First-principles data

Crystal	Symmetry	Method	Remark	Mixing enthalpy with respect to P42/mnm AlN and P42/mnm ScN [meV per atom]
ScAl3N4	Amm2	HSE06	doubtful: the cell and its end members may not have kept one structure	73.42